DFT results

- cubic Mn₇O₈ (Fm3̄m): r2SCAN+U lead of the lowest order, collinear or not, over parallel spins 53 meV per magnetic atom
- Cs2HgPdCl6 (P4/mmm): r2SCAN+rVV10 net magnetic moment 0.0 μB/atom
- trigonal AgFe₃O₆ (P3̄1m): r2SCAN+U volume 12 Å³/atom
- trigonal ScTi₃Mn₂Fe₆ (P3m1), double counting: fixed, kelvin: 600: PBEsol+DMFT at 600 K with a fixed double counting, paramagnetic paramagnet's gap by DMFT 0.0 eV, mass enhancement by DMFT 2.0, electronic heat capacity coefficient γ by DMFT, per formula unit 131.6 mJ/(mol K²), paramagnet's largest lasting local moment along one axis by DMFT 1.3 μB, largest instantaneous local moment along one axis by DMFT 2.45 μB